Computed values

amorphous mixed oxide of indium, gallium and zinc in the atomic proportions 1:3:6, Ga atom (neighbours O at 1.80, 1.83, 1.88 and 1.90 Å; nearest metal Zn at 3.11 Å; 4.53 Å from the defect) at an O vacancy (charge +1; the missing O was bonded to 1 Ga and 3 Zn; nearest metals Zn at 1.7 Å, Zn at 2.0 Å, Zn at 2.6 Å, Ga at 2.7 Å and Ga at 3.4 Å) | HSE06 on r2SCAN geometries (remark: not checked against measurements; a learned potential made the glass; this method's Ga and In couplings were 30 to 70% too small in two measured radicals; the isotropic part lacks core polarization; this form is never the stable one in HSE06) | A_iso(⁶⁹Ga) 33.6 MHz | ⁶⁹Ga hyperfine tensor principal component with the smallest absolute value 31.5 MHz | principal ⁶⁹Ga hyperfine coupling constant of intermediate magnitude 31.6 MHz | ⁶⁹Ga hyperfine coupling A_zz (largest-magnitude principal value) 37.7 MHz
amorphous gallium zinc oxide with an atomic Ga:Zn ratio of 1:2, metal with the most spin at an O vacancy (charge +1) | LAK on r2SCAN geometries (remark: not checked against measurements; a learned potential made the glass; the isotropic part lacks core polarization; such forms are almost never the stable ones; some sites may ionize in a larger cell) | isotropic ⁶⁹Ga hyperfine coupling (mean over 18 sites where that is Ga) 1763 MHz | isotropic ⁶⁹Ga hyperfine coupling (lowest of 18 sites where that is Ga) 842 MHz | isotropic ⁶⁹Ga hyperfine coupling (highest of 18 sites where that is Ga) 3832 MHz | scatter (1σ) of the isotropic ⁶⁹Ga hyperfine coupling (over 18 sites where that is Ga) 694 MHz | isotropic ⁶⁹Ga hyperfine coupling (mean over the 13 sites where it's bonded to 3 O) 1731 MHz | isotropic ⁶⁹Ga hyperfine coupling (mean over the 5 sites where it's bonded to 4 O) 1847 MHz
amorphous indium gallium oxide with an atomic In:Ga ratio of 1:2, Ga atom (neighbours O at 1.87, 1.90, 1.93, 1.98 and 2.02 Å; nearest metal Ga at 2.86 Å; 4.14 Å from the defect) at an O vacancy (charge +1; the missing O was bonded to 2 Ga; nearest metals Ga at 1.7 Å, Ga at 1.9 Å, Ga at 2.6 Å, In at 3.3 Å and In at 3.6 Å) | HSE06 on r2SCAN geometries (remark: not checked against measurements; a learned potential made the glass; this method's Ga and In couplings were 30 to 70% too small in two measured radicals; the isotropic part lacks core polarization; this form is never the stable one in HSE06) | A_iso(⁶⁹Ga) 35.0 MHz | ⁶⁹Ga hyperfine tensor principal component with the smallest absolute value 32.6 MHz | principal ⁶⁹Ga hyperfine coupling constant of intermediate magnitude 32.8 MHz | ⁶⁹Ga hyperfine coupling A_zz (largest-magnitude principal value) 39.6 MHz
amorphous mixed oxide of indium, gallium and zinc in the atomic proportions 3:1:2, Ga atom (neighbours O at 1.78, 1.86 and 1.88 Å; nearest metal Zn at 2.68 Å; 1.92 Å from the defect) with the most spin in its sphere at an O vacancy (charge +1; the missing O was bonded to 1 In, 1 Ga and 2 Zn; nearest metals Ga at 1.9 Å, Zn at 2.0 Å, Zn at 2.4 Å, In at 2.6 Å and In at 3.4 Å) | r2SCAN (remark: not checked against measurements; a learned potential made the glass; this method's Ga and In couplings were 30 to 70% too small in two measured radicals; the isotropic part lacks core polarization; this form is never the stable one in HSE06) | A_iso(⁶⁹Ga) 873 MHz | ⁶⁹Ga hyperfine tensor principal component with the smallest absolute value 815 MHz | principal ⁶⁹Ga hyperfine coupling constant of intermediate magnitude 825 MHz | ⁶⁹Ga hyperfine coupling A_zz (largest-magnitude principal value) 978 MHz
amorphous indium gallium oxide with an atomic In:Ga ratio of 2:1, Ga atom (neighbours O at 1.84, 1.85 and 1.87 Å; nearest metal Ga at 3.07 Å; 1.89 Å from the defect) with the most spin in its sphere at an O vacancy (charge +1; the missing O was bonded to 2 In and 2 Ga; nearest metals Ga at 1.8 Å, Ga at 1.9 Å, In at 2.6 Å, In at 2.9 Å and Ga at 3.4 Å) | r2SCAN (remark: not checked against measurements; a learned potential made the glass; this method's Ga and In couplings were 30 to 70% too small in two measured radicals; the isotropic part lacks core polarization; this form is never the stable one in HSE06) | A_iso(⁶⁹Ga) 1606 MHz | ⁶⁹Ga hyperfine tensor principal component with the smallest absolute value 1540 MHz | principal ⁶⁹Ga hyperfine coupling constant of intermediate magnitude 1543 MHz | ⁶⁹Ga hyperfine coupling A_zz (largest-magnitude principal value) 1735 MHz
amorphous form of Ga2O3, Ga atom (neighbours O at 1.82, 1.85, 1.90, 1.92 and 2.25 Å; nearest metal Ga at 2.82 Å; 4.59 Å from the defect) at an O vacancy (charge +1; the missing O was bonded to 3 Ga; nearest metals Ga at 1.9 Å, Ga at 2.2 Å, Ga at 2.6 Å, Ga at 2.7 Å and Ga at 2.9 Å) | r2SCAN (remark: not checked against measurements; a learned potential made the glass; this method's Ga and In couplings were 30 to 70% too small in two measured radicals; the isotropic part lacks core polarization; this form is never the stable one in HSE06) | A_iso(⁶⁹Ga) 137 MHz | ⁶⁹Ga hyperfine tensor principal component with the smallest absolute value 133 MHz | principal ⁶⁹Ga hyperfine coupling constant of intermediate magnitude 133 MHz | ⁶⁹Ga hyperfine coupling A_zz (largest-magnitude principal value) 146 MHz
amorphous mixed oxide of indium, gallium and zinc in the atomic proportions 3:2:1, Ga atom (neighbours O at 1.88, 1.88 and 1.92 Å; H at 1.66 Å; nearest metal In at 2.96 Å; 1.66 Å from the defect) at an O vacancy holding one H (charge 0; as H on metal; the missing O was bonded to 2 In, 1 Ga and 1 Zn; nearest metals Ga at 1.9 Å, In at 2.4 Å, Zn at 2.5 Å, In at 2.6 Å and In at 3.6 Å) | HSE06 on r2SCAN geometries (remark: not checked against measurements; a learned potential made the glass; it may ionize in a larger cell; this method's Ga and In couplings were 30 to 70% too small in two measured radicals; the isotropic part lacks core polarization; this form is never the stable one in HSE06) | A_iso(⁶⁹Ga) -76.0 MHz | ⁶⁹Ga hyperfine tensor principal component with the smallest absolute value -39.0 MHz | principal ⁶⁹Ga hyperfine coupling constant of intermediate magnitude -93.0 MHz | ⁶⁹Ga hyperfine coupling A_zz (largest-magnitude principal value) -97.0 MHz
amorphous mixed oxide of indium, gallium and zinc in the atomic proportions 1:3:2, Ga atom (neighbours O at 1.87, 1.88, 1.90 and 1.90 Å; nearest metal Zn at 2.89 Å; 4.84 Å from the defect) at an O vacancy holding one H (charge 0; as H on metal; the missing O was bonded to 3 Ga; nearest metals Ga at 1.9 Å, Ga at 1.9 Å, Ga at 2.0 Å, Ga at 3.3 Å and Ga at 3.3 Å) | r2SCAN (remark: not checked against measurements; a learned potential made the glass; it may ionize in a larger cell; this method's Ga and In couplings were 30 to 70% too small in two measured radicals; the isotropic part lacks core polarization; this form is never the stable one in HSE06) | A_iso(⁶⁹Ga) 147 MHz | ⁶⁹Ga hyperfine tensor principal component with the smallest absolute value 144 MHz | principal ⁶⁹Ga hyperfine coupling constant of intermediate magnitude 144 MHz | ⁶⁹Ga hyperfine coupling A_zz (largest-magnitude principal value) 154 MHz
amorphous gallium zinc oxide with an atomic Ga:Zn ratio of 5:1, Ga atom (neighbours O at 1.81, 1.87, 1.91 and 1.94 Å; nearest metal Ga at 3.11 Å; 2.3 Å from the defect) at interstitial H (charge 0; as H on metal; nearest metals Ga at 2.0 Å, Ga at 2.1 Å, Ga at 2.3 Å, Ga at 2.5 Å and Ga at 3.0 Å) | LAK on r2SCAN geometries (remark: a learned potential made the glass; the isotropic part lacks core polarization; this form is never the stable one in HSE06) | A_iso(⁶⁹Ga) -70.4 MHz | ⁶⁹Ga hyperfine tensor principal component with the smallest absolute value -67.6 MHz | principal ⁶⁹Ga hyperfine coupling constant of intermediate magnitude -69.6 MHz | ⁶⁹Ga hyperfine coupling A_zz (largest-magnitude principal value) -74.1 MHz
amorphous Ga-Zn oxide (Ga:Zn = 2:1), Ga atom (neighbours O at 1.83, 1.86 and 1.87 Å; nearest metal Zn at 2.77 Å; 1.63 Å from the defect) with the most spin in its sphere at an O vacancy (charge +1; the missing O was bonded to 3 Ga; nearest metals Ga at 1.6 Å, Ga at 1.9 Å, Ga at 2.2 Å, Zn at 3.4 Å and Ga at 3.5 Å) | r2SCAN (remark: not checked against measurements; a learned potential made the glass; this method's Ga and In couplings were 30 to 70% too small in two measured radicals; the isotropic part lacks core polarization; this form is never the stable one in HSE06) | A_iso(⁶⁹Ga) 1287 MHz | ⁶⁹Ga hyperfine tensor principal component with the smallest absolute value 1226 MHz | principal ⁶⁹Ga hyperfine coupling constant of intermediate magnitude 1229 MHz | ⁶⁹Ga hyperfine coupling A_zz (largest-magnitude principal value) 1406 MHz
amorphous mixed oxide of indium, gallium and zinc in the atomic proportions 1:1:2, Ga atom (neighbours O at 1.88, 1.93, 1.93 and 2.07 Å; nearest metal Zn at 2.81 Å; 1.76 Å from the defect) at an O vacancy (charge +1; the missing O was bonded to 2 Ga and 1 Zn; nearest metals Ga at 1.5 Å, Ga at 1.8 Å, Zn at 2.0 Å, In at 3.2 Å and Zn at 3.2 Å) | HSE06 on r2SCAN geometries (remark: not checked against measurements; a learned potential made the glass; the structure isn't a minimum in HSE06; this method's Ga and In couplings were 30 to 70% too small in two measured radicals; the isotropic part lacks core polarization; this form is never the stable one in HSE06) | A_iso(⁶⁹Ga) 403 MHz | ⁶⁹Ga hyperfine tensor principal component with the smallest absolute value 365 MHz | principal ⁶⁹Ga hyperfine coupling constant of intermediate magnitude 366 MHz | ⁶⁹Ga hyperfine coupling A_zz (largest-magnitude principal value) 478 MHz
amorphous Ga-Zn oxide (Ga:Zn = 1:1), Ga atom (neighbours O at 1.80, 1.84 and 1.86 Å; nearest metal Zn at 2.84 Å; 2.02 Å from the defect) with the most spin in its sphere at an O vacancy (charge +1; the missing O was bonded to 2 Ga and 2 Zn; nearest metals Zn at 1.9 Å, Ga at 2.0 Å, Ga at 2.5 Å, Zn at 2.6 Å and Zn at 3.1 Å) | r2SCAN (remark: not checked against measurements; a learned potential made the glass; this method's Ga and In couplings were 30 to 70% too small in two measured radicals; the isotropic part lacks core polarization; this form is never the stable one in HSE06) | A_iso(⁶⁹Ga) 804 MHz | ⁶⁹Ga hyperfine tensor principal component with the smallest absolute value 750 MHz | principal ⁶⁹Ga hyperfine coupling constant of intermediate magnitude 757 MHz | ⁶⁹Ga hyperfine coupling A_zz (largest-magnitude principal value) 904 MHz